First-principles data

Formula  Symmetry  Method  Result
Sn<sub>4</sub>Y<sub>3</sub>Zn<sub>4</sub>  Immm, #71  r²SCAN  yttrium 4d occupation number per atom 2.3; centre of gravity of the occupied Y 4d states with respect to the Fermi energy -2.21 eV; zinc 3d occupation number per atom 9.9; centre of gravity of the occupied Zn 3d states with respect to the Fermi energy -8.12 eV; tin 5s occupation number per atom 1.4; centre of gravity of the occupied Sn 5s states with respect to the Fermi energy -8.48 eV
GeNiRuZn  Pmmm, #47  r²SCAN  germanium 4s occupation number per atom 1.4; centre of gravity of the occupied Ge 4s states with respect to the Fermi energy -10.28 eV; germanium 4p occupation number per atom 3.0; centre of gravity of the occupied Ge 4p states with respect to the Fermi energy -5.12 eV
C7H5IO  P21/c  r2SCAN+rVV10  carbon 2p occupation number per atom 2.7; C 2p-band center vs. VBM (occupied states) -4.64 eV; hydrogen 1s occupation number per atom 0.7; H 1s-band center vs. VBM (occupied states) -5.72 eV; oxygen 2p occupation number per atom 4.6; O 2p-band center vs. VBM (occupied states) -3.47 eV
AuIn<sub>2</sub>La  I4/mmm, #139  r²SCAN  indium 5s occupation number per atom 1.2; centre of gravity of the occupied In 5s states with respect to the Fermi energy -5.09 eV; indium 5p occupation number per atom 1.9; centre of gravity of the occupied In 5p states with respect to the Fermi energy -2.42 eV
AsSn<sub>5</sub>Te<sub>4</sub>  I4/mmm, #139  r2SCAN+rVV10  tin 5s occupation number per atom 1.8; centre of gravity of the occupied Sn 5s states with respect to the Fermi energy -6.26 eV; tin 5p occupation number per atom 2.0; arsenic 4s occupation number per atom 1.7; centre of gravity of the occupied As 4s states with respect to the Fermi energy -10.38 eV; arsenic 4p occupation number per atom 3.6
Al<sub>4</sub>Fe<sub>3</sub>Rh  P4/mmm, #123  r²SCAN  iron 3d occupation number per atom 6.9; centre of gravity of the occupied Fe 3d states with respect to the Fermi energy -2.39 eV; rhodium 4d occupation number per atom 8.5; centre of gravity of the occupied Rh 4d states with respect to the Fermi energy -3.27 eV; aluminum 3p occupation number per atom 2.3; centre of gravity of the occupied Al 3p states with respect to the Fermi energy -4.17 eV
Pb4Zr3TiO12  Pm  r²SCAN  titanium 3d occupation number per atom 2.0; Ti 3d-band center vs. VBM (occupied states) -3.09 eV; oxygen 2p occupation number per atom 4.9; O 2p-band center vs. VBM (occupied states) -2.22 eV
CaGa<sub>2</sub>In<sub>6</sub>  C2/m, #12  r²SCAN  indium 5s occupation number per atom 1.3; centre of gravity of the occupied In 5s states with respect to the Fermi energy -4.86 eV; indium 5p occupation number per atom 1.8; centre of gravity of the occupied In 5p states with respect to the Fermi energy -3.37 eV; gallium 4s occupation number per atom 1.3; centre of gravity of the occupied Ga 4s states with respect to the Fermi energy -5.73 eV
TiMn4Al3  P4/mmm  r²SCAN  titanium 3d occupation number per atom 3.0; centre of gravity of the occupied Ti 3d states with respect to the Fermi energy -1.66 eV; manganese 3d occupation number per atom 5.8; centre of gravity of the occupied Mn 3d states with respect to the Fermi energy -2.65 eV; aluminum 3p occupation number per atom 2.5; centre of gravity of the occupied Al 3p states with respect to the Fermi energy -3.77 eV
Mg<sub>2</sub>Pt<sub>3</sub>Si<sub>2</sub>  R3m, #160  r²SCAN  platinum 5d occupation number per atom 9.2; centre of gravity of the occupied Pt 5d states with respect to the Fermi energy -4.41 eV; silicon 3p occupation number per atom 3.2; centre of gravity of the occupied Si 3p states with respect to the Fermi energy -4.57 eV
MnCuZnGa  Pmmm  r²SCAN  manganese 3d occupation number per atom 5.8; centre of gravity of the occupied Mn 3d states with respect to the Fermi energy -2.79 eV; copper 3d occupation number per atom 9.7; centre of gravity of the occupied Cu 3d states with respect to the Fermi energy -3.38 eV; zinc 3d occupation number per atom 9.9; centre of gravity of the occupied Zn 3d states with respect to the Fermi energy -7.75 eV
Li<sub>2</sub>O<sub>5</sub>Ti<sub>2</sub>  C2/m, #12  r²SCAN  titanium 3d occupation number per atom 2.0; Ti 3d-band center vs. VBM (occupied states) -2.60 eV; oxygen 2p occupation number per atom 5.0; O 2p-band center vs. VBM (occupied states) -1.90 eV
KLuS<sub>2</sub>  R-3m, #166  r²SCAN  potassium 3p occupation number per atom 6.0; K 3p-band center vs. VBM (occupied states) -13.03 eV; lutetium 5d occupation number per atom 1.8; lutetium 4f occupation number per atom 14; Lu 4f-band center vs. VBM (occupied states) -3.63 eV; sulfur 3p occupation number per atom 4.9
Ca<sub>3</sub>Pd<sub>2</sub>Pt  Cmmm, #65  r²SCAN  palladium 4d occupation number per atom 9.7; centre of gravity of the occupied Pd 4d states with respect to the Fermi energy -2.60 eV; platinum 5d occupation number per atom 9.5; centre of gravity of the occupied Pt 5d states with respect to the Fermi energy -2.73 eV
ussingite (AlHNa<sub>2</sub>O<sub>9</sub>Si<sub>3</sub>)  -  r²SCAN  aluminum 3p occupation number per atom 0.7; Al 3p-band center vs. VBM (occupied states) -3.56 eV; hydrogen 1s occupation number per atom 0.4; H 1s-band center vs. VBM (occupied states) -6.05 eV; silicon 3p occupation number per atom 0.9; Si 3p-band center vs. VBM (occupied states) -4.31 eV
CuSe<sub>7</sub>SiY<sub>3</sub>  P6<sub>3</sub>, #173  r²SCAN  yttrium 4d occupation number per atom 1.8; copper 3d occupation number per atom 9.7; Cu 3d-band center vs. VBM (occupied states) -1.77 eV; silicon 3p occupation number per atom 2.3; selenium 4p occupation number per atom 4.7; Se 4p-band center vs. VBM (occupied states) -2.64 eV
CaGa<sub>2</sub>IrPt  P4/nmm, #129  r²SCAN  gallium 4p occupation number per atom 2.3; centre of gravity of the occupied Ga 4p states with respect to the Fermi energy -3.67 eV
Ti2MoAu2  Cmmm  r²SCAN  titanium 3d occupation number per atom 2.8; centre of gravity of the occupied Ti 3d states with respect to the Fermi energy -1.88 eV; molybdenum 4d occupation number per atom 5.5; centre of gravity of the occupied Mo 4d states with respect to the Fermi energy -1.80 eV; gold 5d occupation number per atom 9.6; centre of gravity of the occupied Au 5d states with respect to the Fermi energy -4.96 eV
Cs2PbCuF6  I4/mmm  r2SCAN+U  copper 3d occupation number per atom 9.1; Cu 3d-band center vs. VBM (occupied states) -3.42 eV; fluorine 2p occupation number per atom 5.7; F 2p-band center vs. VBM (occupied states) -3.08 eV
PaOI3  C2/m  r2SCAN+rVV10  iodine 5p occupation number per atom 5.1; I 5p-band center vs. VBM (occupied states) -1.57 eV
Hf<sub>2</sub>Ru<sub>3</sub>Zr  P-3m1, #164  r²SCAN  hafnium 5d occupation number per atom 2.8; centre of gravity of the occupied Hf 5d states with respect to the Fermi energy -3.07 eV; zirconium 4d occupation number per atom 2.9; centre of gravity of the occupied Zr 4d states with respect to the Fermi energy -3.06 eV; ruthenium 4d occupation number per atom 7.4; centre of gravity of the occupied Ru 4d states with respect to the Fermi energy -2.89 eV
PdSe<sub>7</sub>Ta<sub>2</sub>  C2/m, #12  r2SCAN+rVV10  palladium 4d occupation number per atom 8.8; centre of gravity of the occupied Pd 4d states with respect to the Fermi energy -3.98 eV; tantalum 5d occupation number per atom 3.7; selenium 4p occupation number per atom 4.3; centre of gravity of the occupied Se 4p states with respect to the Fermi energy -3.42 eV
Cr<sub>3</sub>Te<sub>8</sub>V  P-1, #2  r2SCAN+rVV10  chromium 3d occupation number per atom 5.0; centre of gravity of the occupied Cr 3d states with respect to the Fermi energy -1.93 eV; vanadium 3d occupation number per atom 3.8; centre of gravity of the occupied V 3d states with respect to the Fermi energy -1.72 eV; tellurium 5s occupation number per atom 1.8; centre of gravity of the occupied Te 5s states with respect to the Fermi energy -10.94 eV
Ag<sub>3</sub>Ca<sub>10</sub>Sr  Fm-3m, #225  r²SCAN  silver 4d occupation number per atom 9.9; centre of gravity of the occupied Ag 4d states with respect to the Fermi energy -5.16 eV
AuIr<sub>3</sub>La<sub>2</sub>Sb<sub>4</sub>  P-4m2, #115  r²SCAN  gold 5d occupation number per atom 9.6; centre of gravity of the occupied Au 5d states with respect to the Fermi energy -5.36 eV; antimony 5s occupation number per atom 1.5; centre of gravity of the occupied Sb 5s states with respect to the Fermi energy -10.37 eV; antimony 5p occupation number per atom 3.3; centre of gravity of the occupied Sb 5p states with respect to the Fermi energy -4.17 eV
Mg30CoCrO32  P4/mmm  r2SCAN+U  cobalt 3d occupation number per atom 7.9; Co 3d-band center vs. VBM (occupied states) -0.81 eV; chromium 3d occupation number per atom 4.2; Cr 3d-band center vs. VBM (occupied states) -4.42 eV; oxygen 2p occupation number per atom 5.5; O 2p-band center vs. VBM (occupied states) -5.17 eV
Cl<sub>8</sub>Li<sub>2</sub>PbSn  P-1, #2  r2SCAN+rVV10  chlorine 3p occupation number per atom 5.5; Cl 3p-band center vs. VBM (occupied states) -1.84 eV
Y3IrPt2Sn3  P-62m  r²SCAN  tin 5s occupation number per atom 1.3; centre of gravity of the occupied Sn 5s states with respect to the Fermi energy -7.84 eV; tin 5p occupation number per atom 2.9; centre of gravity of the occupied Sn 5p states with respect to the Fermi energy -3.01 eV
Zr2TiNi2Pd2As4  Pm  r²SCAN  palladium 4d occupation number per atom 9.2; centre of gravity of the occupied Pd 4d states with respect to the Fermi energy -4.05 eV; arsenic 4s occupation number per atom 1.6; centre of gravity of the occupied As 4s states with respect to the Fermi energy -12.10 eV; arsenic 4p occupation number per atom 3.8; centre of gravity of the occupied As 4p states with respect to the Fermi energy -4.20 eV
BaF<sub>6</sub>HgNi  P-31c, #163  r2SCAN+U  barium 5p occupation number per atom 6.0; Ba 5p-band center vs. VBM (occupied states) -9.72 eV; mercury 5d occupation number per atom 9.9; Hg 5d-band center vs. VBM (occupied states) -3.94 eV; nickel 3d occupation number per atom 8.1; Ni 3d-band center vs. VBM (occupied states) -1.34 eV
Cs<sub>4</sub>Np<sub>3</sub>O<sub>17</sub>Si<sub>4</sub>  C2/m, #12  r2SCAN+U  silicon 3p occupation number per atom 0.9; Si 3p-band center vs. VBM (occupied states) -5.06 eV; oxygen 2p occupation number per atom 4.9; O 2p-band center vs. VBM (occupied states) -3.33 eV
Sc8Mo  I4/mmm  r²SCAN  scandium 3d occupation number per atom 1.9; centre of gravity of the occupied Sc 3d states with respect to the Fermi energy -1.04 eV; molybdenum 4d occupation number per atom 5.6; centre of gravity of the occupied Mo 4d states with respect to the Fermi energy -1.45 eV